DFT results

formula & symmetry & case & method & remark & result \\
\hline
iridium (Ir) & Fm-3m & brittle cleavage along a (111) sheet of Bi solutes occupying Ir lattice sites, Bi areal density 3.91 nm⁻², i.e. 1 per 4 in-plane primitive cells, uncharged cell, interlayer spacing 2.22 Å at the cut & RPBE on rescaled r2SCAN geometries & not checked against measurements & relaxed work of separation W_sep (both surfaces combined) 2.06 J m⁻² \\
a single Zr adatom on Os(0001) & - & - & transition-state theory on r2SCAN+rVV10 & this method missed its lab check on barriers & hop frequency per pathway in the easiest direction at 25 °C 130000 s⁻¹; hop frequency per pathway in the easiest direction at 100 °C 3.9e+06 s⁻¹; hop frequency per pathway in the easiest direction at 250 °C 1.8e+08 s⁻¹; hop frequency per pathway in the easiest direction at 400 °C 1.5e+09 s⁻¹ \\
elementary step CH3CH2CH2* → CH3CHCH2* + H* on the Al/Cu-terminated θ-CuAl2(101) surface & - & - & rev-vdW-DF2 & not checked against measurements & ΔE of reaction with adsorbates at infinite separation 0.67 eV \\
single H-for-Mo substitution 0.6 Å under the terminating Si plane of Mo3Si(110) & - & H in a side position in the vacancy, including vacancy formation & rev-vdW-DF2 & this method missed its lab check on pure metals & E_sub(H_Mo), references ½ H2 gas and solid Mo 1.54 eV; E_seg (vs. equivalent site 4.1 Å deep, negative when this site is preferred) -0.55 eV \\
amorphous In-Ga-Zn-O (In:Ga:Zn = 3:2:1) & - & In atom (bonded to 5 O; 3.25 Å from the defect) at interstitial H (charge -1; as H on metal; nearest metals Zn at 1.7 Å, Zn at 1.8 Å, Ga at 3.1 Å, Zn at 3.1 Å and Ga at 3.2 Å) & r²SCAN & such values missed their lab check, which had only other elements; a learned potential made the glass; usually not the lowest form at this charge; the sign means little, as η is near 1 & ¹¹⁵In NQCC (C_Q) 152 MHz; electric field gradient asymmetry parameter 0.96 \\
reaction CN* → C* + N* on Ru/Si-terminated CsCl-type RuSi(110) precovered with 14.4 Si per nm² & - & slab area 0.97 × 10⁻¹⁴ cm² per cell & harmonic transition-state theory on optB88-vdW//rev-vdW-DF2 & the same calculation in rev-vdW-DF2 missed its lab check on clean surfaces' barriers; the surface itself rearranges; only an estimate, as no saddle converged & log10 of the backward rate constant in site⁻¹ s⁻¹ at 300 °C and unit coverages -13.0 \\
shorted FeCAP made of (001)-oriented Pca21 Hf0.5Zr0.5O2 and Mo(110) electrodes & - & 8 cation planes thick, ordered alloy, bcc Mo strained to fit the film, single domain, polarization counted from cubic fluorite, with Ge in place of all the outermost cations at its top interface, polarized away from the top interface & r2SCAN+rVV10 & not checked against measurements; an interface reacted; the film became distorted at an interface & change in conduction band offset at the top electrode relative to the stoichiometric interface 1.15 eV \\
AlN (P63mc) with Te on 6.25% of the N sites (3.0×10²¹ cm⁻³) & - & periodic array of neutral dopants, at the undoped r2SCAN lattice, no spin-orbit coupling & LAK on r2SCAN geometries & not checked against measurements; the structure may be peculiar to so small a cell & mean energy of the minority-spin Te p level in the valence band (above the valence band edge) -0.070 eV; bottom of the minority-spin Te p level in the valence band (above the valence band edge) -0.74 eV; top of the minority-spin Te p level in the valence band (above the valence band edge) 0.26 eV; filling of the minority-spin Te p level in the valence band 100 %; share on Te of the minority-spin Te p level in the valence band 41 % \\
indium gallium zinc oxide (InGaZnO4) & P2/m & pair made of a Mg-for-Zn substitution and a F interstitial defect, ordered cation arrangement, net magnetization 2 μB (q = +1), 1 μB (q = 0), local-minimum rather than ground-state structure for q = 0 & DD-r2SCAN + one-dimensional multiphonon theory with HSE06 coupling & the same atoms are lower as another defect; the spin is unsure; from an extrapolated curve; other routes probably dominate; such values missed their lab check badly, and real capture can be far faster & electron-capture cross section of the +1 charge state at 300 K, direct multiphonon process 8.4e-21 cm²; direct nonradiative multiphonon hole capture cross section at T = 300 K, initial charge state 0 2.6e-16 cm² \\
reaction of HfI4 with HBr to form HfBrI3 and HI in the gas phase & - & - & transition-state theory with Eckart tunneling on r2SCAN-D4//ωB97X-D3(BJ) & the same calculation in ωB97M-V missed its lab check on rates & log10 of the high-pressure-limit rate constant (cm³ molecule⁻¹ s⁻¹) at 100 °C -14.4; log10 of the high-pressure-limit rate constant (cm³ molecule⁻¹ s⁻¹) at 200 °C -13.9; log10 of the high-pressure-limit rate constant (cm³ molecule⁻¹ s⁻¹) at 300 °C -13.5; log10 of the high-pressure-limit rate constant (cm³ molecule⁻¹ s⁻¹) at 400 °C -13.3 \\
interstitially incorporated Mo in amorphous SrTiO3 & - & q = +5, average of the lowest-energy sites of the cells & r²SCAN & a learned potential made the glass & Bader partial charge of molybdenum 2.56 e; total spin moment M_tot 1 μB \\
hydroxylated alpha-Al2O3 (0001) surface with 15.3 bridging OH groups per square nanometre & - & reaction O-H* + O-Zr(NMe2)3* → (O)2Zr(NMe2)2* + HNMe2 (later ligand exchange; following O-H* + Zr(NMe2)4 → O-Zr(NMe2)3* + HNMe2; the grafted Zr is bonded to one O and two OH of the surface), slab model with a 1.37 nm² lateral cell & r2SCAN+rVV10 & this method missed its lab check on barriers; the path ends above the lowest product, and the step's own rise may be far lower & energetic span δE, max(E_j − E_i) with state j after state i, desorption included 0.86 eV \\
tetragonal (P42/nmc) phase of Hf0.5Zr0.5O2 doped with Ca on 6.25% of cation sites, with 3.12% of the O sites vacant for charge compensation & - & in-plane lattice fixed to the polar phase's (111) plane at +2% biaxial strain, most stable orientation of this phase, one Hf15Zr15Ca2O62 special quasirandom structure & r2SCAN+rVV10 & this method missed its lab check; the tetragonal cell is distorted, and is tetragonal only on average & energy above the polar Pca2_1 film -25.3 meV per formula unit \\
OH-terminated m-ZrO2(-111) (4.5 bridging OH nm⁻²) & - & surface O atom (bonded to H and Zr, and to Hf of the adsorbate; 0.9 Å above the adsorbate-free surface's top heavy atom) beside intact adsorbed HfBr4, adsorption density 0.75 nm⁻² & r2SCAN+rVV10 & a bond of the surface opens & O–H bond length 0.96 Å; O–Zr bond length 2.17 Å; O(surface)-Hf(adsorbate) bond distance 2.09 Å \\
amorphous oxide of In and Zn in the atomic ratio 1:5 & - & O atom (bonded to 1 In and 3 Zn; 3.19 Å from the defect) at interstitial H (charge +1; as a hydroxyl; nearest metals Zn at 2.3 Å, Zn at 2.4 Å, Zn at 2.6 Å, Zn at 2.7 Å and Zn at 2.8 Å) & r²SCAN & such values missed their lab check; a learned potential made the glass; includes a lasting rearrangement of the glass & ¹⁷O QCC (C_Q) -0.82 MHz; electric field gradient asymmetry parameter 0.56 \\
amorphous In-Ga-Zn-O (In:Ga:Zn = 1:1:4) & - & Zn atom (bonded to 4 O and 1 H; to 4 O without the defect; 2.17 Å from the defect) at interstitial H (charge -1; as H on metal; nearest metals Zn at 1.9 Å, In at 1.9 Å, Zn at 2.2 Å, Zn at 2.5 Å and Zn at 3.2 Å) & r²SCAN & such values missed their lab check; a learned potential made the glass; usually not the lowest form at this charge; includes a lasting rearrangement of the glass & ⁶⁷Zn quadrupolar coupling constant C_Q -10.9 MHz; electric field gradient asymmetry parameter 0.86 \\